First-principles data

Task: estimate the r2SCAN result for an Er-on-Sn substitution in rutile tin(IV) oxide.
Answer: distance from the Er atom to its nearest neighbour, O (charge 0) 2.11 Å, displacement of the Er atom from the lattice site (charge 0) 0.15 Å, distance from the Er atom to its nearest neighbour, O (charge -1) 2.16 Å and displacement of the Er atom from the lattice site (charge -1) 0.00 Å

Q: What does r2SCAN give for the Er_Si defect in low quartz (SiO2) (remark: this charge state isn't settled)?
A: The distance from the Er atom to its nearest neighbour, O (charge +2) is 2.10 Å, the displacement of the Er atom from the lattice site (charge +2) is 1.69 Å, the distance from the Er atom to its nearest neighbour, O (charge 0) is 2.01 Å, the displacement of the Er atom from the lattice site (charge 0) is 0.24 Å, the distance from the Er atom to its nearest neighbour, O (charge -1) is 2.06 Å and the displacement of the Er atom from the lattice site (charge -1) is 0.24 Å.

Task: estimate the HSE06 result for the Er_Zn defect in SnZn2O4 (P4122) (Wyckoff 4c, CN = 4 (O), d_avg = 1.99 Å).
Answer: distance from the Er atom to its nearest neighbour, O (charge +1) 2.10 Å and displacement of the Er atom from the lattice site (charge +1) 0.01 Å

Task: estimate the DD-RSH-CAM result for the Er_Si defect in sinoite (Si2ON2).
Answer: distance from the Er atom to its nearest neighbour, O (charge +3) 2.05 Å, displacement of the Er atom from the lattice site (charge +3) 2.48 Å, distance from the Er atom to its nearest neighbour, O (charge 0) 2.02 Å, displacement of the Er atom from the lattice site (charge 0) 0.78 Å, distance from the Er atom to its nearest neighbour, O (charge -1) 2.02 Å and displacement of the Er atom from the lattice site (charge -1) 0.36 Å

Task: estimate the r2SCAN result for Er on Ti's site in anatase TiO2 (I41/amd) (remark: this charge state isn't settled).
Answer: distance from the Er atom to its nearest neighbour, O (charge +3) 2.04 Å, displacement of the Er atom from the lattice site (charge +3) 0.55 Å, distance from the Er atom to its nearest neighbour, O (charge +1) 2.08 Å and displacement of the Er atom from the lattice site (charge +1) 0.14 Å

Task: estimate the r2SCAN result for the Er_Mg defect in MgO.
Answer: distance from the Er atom to its nearest neighbour, O (charge 0) 2.22 Å and displacement of the Er atom from the lattice site (charge 0) 0.06 Å

Q: What does r2SCAN give for the Er_Zr defect in t-ZrO2 (remark: this charge state isn't settled)?
A: The distance from the Er atom to its nearest neighbour, O (charge +1) is 2.15 Å and the displacement of the Er atom from the lattice site (charge +1) is 0.09 Å.

Task: estimate the DD-RSH-CAM result for the Er_Y defect in C-type Y2O3 (at the 24d position, 6 × O at ⟨d⟩ = 2.28 Å) (remark: this charge state isn't settled).
Answer: distance from the Er atom to its nearest neighbour, O (charge +2) 2.21 Å, displacement of the Er atom from the lattice site (charge +2) 0.21 Å, distance from the Er atom to its nearest neighbour, O (charge 0) 2.27 Å, displacement of the Er atom from the lattice site (charge 0) 0.00 Å, distance from the Er atom to its nearest neighbour, O (charge -1) 2.25 Å and displacement of the Er atom from the lattice site (charge -1) 0.13 Å

Task: estimate the DD-RSH-CAM result for the Er_Al defect in alpha-Al2O3 (R-3c).
Answer: distance from the Er atom to its nearest neighbour, O (charge -2) 2.11 Å and displacement of the Er atom from the lattice site (charge -2) 0.26 Å